rhombohedral silver bismuth disulfide (space group No. 166), (11-20) surface, film 8.0 angstroms in thickness by PBE+D3(BJ) -> E_vac − E_VBM 4.66 eV
1T-hafnium(IV) selenide (space group No. 164), sheet, 1-layer-thick film by LDA -> E_vac − E_VBM 5.70 eV